Computed values

Crystal  Symmetry  System  Theory  Remark  Result
hexagonal Si2CGe  P63mc, No. 186  -  LAK  -  electronic DOS in a window of about ±0.2 eV centered on the Fermi energy 0.144 states/eV per atom
ZnB2I8  P-3m1  -  PBE+D3(BJ)  doubtful  hole effective mass (harmonic mean over directions) 1.222 mₑ
Pt3Al  P4/mbm  -  MEAM (force field)  doubtful  volume per atom 14.5 Å³ per atom
trigonal TiSn3Se8  P-3m1, No. 164  uniaxial strain ∥ [1-100]: +2%  MACE-MPA-0+D3(BJ) (machine-learned potential)  -  E_strained − E_unstrained 2.585 meV atom⁻¹; uniaxial normal stress (compression negative) 1.663 GPa
Sn4SeTe7  Pm  -  LDA  doubtful: it includes the strain energy of another functional's geometry  E_f -0.13 eV per atom
trigonal TiZr2O6  P-3m1, No. 164  -  LDA  -  calculated band gap Eg 1.88 eV
trigonal Lu2ScGa9  P-3m1, No. 164  -  PBE  -  D_calc 7.679 g/cc; mean nearest-neighbour distance 2.939 Å; length of lattice vector a 5.914 Å; unit-cell edge length c 7.299 Å; Ga-site bond length averaged over the 12 nearest neighbours 2.965 Å
monoclinic TiMoSe2Te2  Pm, No. 6  -  LDA  -  volume per atom 22.3 Å³ per atom
hexagonal Ni2HgSn  P-6m2, No. 187  -  PBE  -  volume per atom 18.1 Å³ per atom
monoclinic SnGeSiS6  Cc, No. 9  at 1 GPa  PBE  -  length of lattice vector a 12.87 Å; lattice parameter b 12.90 Å; unit-cell edge length c 5.912 Å; D_calc 3.098 g/cc; mean nearest-neighbour distance 2.209 Å; shortest center-to-vertex distance in the Si coordination polyhedron 2.130 Å
rhombohedral RhCo3  R-3m, No. 166  -  PBE  -  electronic DOS in a window of about ±0.2 eV centered on the Fermi energy 1.239 states/eV per atom; mean carrier speed at the Fermi energy 2.948 10⁵ m/s; DOS spin polarization near EF -54.02 %; largest local magnetic moment (spin contribution) 1.799 Bohr magnetons
Ti2O3  R-3c  on the lattice of V2O3  LDA  -  electronic DOS in a window of about ±0.2 eV centered on the Fermi energy 0.514 states/eV per atom